{"compound": "fluorine-doped silicate glass (SiOF) with 7 at% F (Si36F8O68 supercell)", "system": "reaction Si-F + NH3 → Si-NH2 + HF of one molecule with one Si-F bond, at one 1.58 Å bond picked as typical, with the attacked Si bonded to F at 1.58, O at 1.61, O at 1.61 and O at 1.61 Å, and the leaving F to 1 Si, with the molecule beside it, before it reacts", "method": "r²SCAN+rVV10", "remark": "the glass is a bond-switching model", "distance between the attacked Si and the leaving F [angstrom]": 1.62, "r(Si_attacked–N_molecule) [angstrom]": 2.06, "d(N_molecule–H_transferred) [angstrom]": 1.02, "F···H distance (leaving atom to transferred atom) [angstrom]": 2.55}
{"compound": "monoclinic (P21/c) ZrO2 with Y on 6.25% of the cation sites and compensating vacancies on 1.56% of the O sites", "system": "clamped to the polar phase's (001) plane at 0% biaxial strain, in its own lowest orientation, one quasi-random Zr30Y2O63 cell", "method": "DFT (LDA)", "remark": "not checked against measurements", "calculated energy gap (counting any defect levels) [eV]": 3.60}